Simulation summary

orthorhombic Hf2TiZr6Ag3 [Cmmm], +1.5% equibiaxial strain in (001) by r²SCAN => V/N 21.2 Å³ per atom
MgLa2HfO6 [C2/m] by PBEsol+U => theoretical bandgap energy 4.18 eV
Li2ZnThTe4 [P2/m] by GGA-PBEsol => V/N 26.9 Å³ per atom
tetragonal MgAg2Sn [P4/mmm] by SevenNet-l3i5 (machine-learned potential) (remark: without LO-TO splitting) => ω_max(Γ) 184 cm⁻¹
Nb2W2C3 [Imm2] by HSE (remark: doubtful: it includes the strain energy of another functional's geometry) => ΔEf -0.29 eV atom⁻¹
orthorhombic V6CuAg3 [Amm2] by r²SCAN => theoretical bandgap energy 0.00 eV
hexagonal close-packed Zr by GGA-PBEsol => ρλ figure of merit for c-axis transport 9.389 10⁻¹⁶ Ω m²
trigonal Cd2Zn4S3Se3 [P3m1] by PET-OMAD-S (machine-learned potential) => second-order elastic constant C44 21.09 GPa, isotropic Poisson ratio (VRH) 0.326, polycrystalline longitudinal sound velocity 4.338 km s⁻¹, shear sound speed (polycrystalline) 2.205 km s⁻¹, ΘD (elastic) 260.5 K
rhombohedral ordered Mg0.6Hg0.4Te [R3m] by r2SCAN+SOC => reciprocal of the direction-averaged inverse hole effective mass 0.137 m0
tetragonal V7Cr [P-4m2] by SevenNet-0 (machine-learned potential) => compression modulus 198 GPa
monoclinic Cu2ZnSiS2Te2 [C2], +1.5% equibiaxial strain in (001) by DD-r2SCANH => theoretical bandgap energy 1.80 eV
cubic TiNb3 [Fm-3m], using the TiW3 cell parameters by GGA-PBEsol => average DOS within approximately ±0.2 eV of the Fermi level 1.620 states/eV per atom, average vF 4.489 10⁵ m/s